compound; system; functional; remark; min. d(O–Re), adsorbate O to surface Re [angstrom]
O₂ on an otherwise clean Re(0001) surface; intact molecule, surface coverage 0.95 nm^-2; rev-vdW-DF2; at best metastable, as a reacted form is lower in r2SCAN+rVV10; 1.81